First-principles data

According to HSEsol, a NaAgF₂(100) slab (C2/m) (13.6 Å slab) has a conduction band minimum below the vacuum level of 3.4 eV. At the DFT-LDA level, a sheet of CdCl2 (R-3m) (2 layers) shows a conduction band minimum below the vacuum level of 4.6 eV. At the hybrid DFT (HSE06) level, the (100) surface of K2CuO2 (I4/mmm) (7.7 Å film) (remark: doubtful) shows a conduction band minimum below the vacuum level of 2.8 eV. According to DFT (r2SCAN), a KAuC₂(110) slab (P4/mmm) (12.0 Å slab) has a conduction band minimum below the vacuum level of 2.9 eV.